Computed values

RbTl2TaSe4 [I-42m] | DFT-PBEsol | mean atomic volume: 31.4 A^3/atom
IrPdNi4Ge4Si2 [I4mm] | DFT-HSE06 | mean atomic volume: 13.7 A^3/atom
BaMgIn2Ga2 [P-3m1] | DFT-r2SCAN | mean atomic volume: 26.1 A^3/atom
Ba2LaRuS3O3 [Fmm2] | SevenNet-l3i5 (machine-learned potential) | mean atomic volume: 21.1 A^3/atom
Cu5Al2Si [I4/mmm] | r2SCAN+D4 | mean atomic volume: 12.2 A^3/atom
Zn3SeTe2 [P6_3mc] | DFT-HSE06 | mean atomic volume: 27.0 A^3/atom
La2Rh2In [P4/mbm] | DFT-r2SCAN | mean atomic volume: 23.4 A^3/atom
RbTl2ClBr2 [Cm] | DFT-HSE06 | mean atomic volume: 38.2 A^3/atom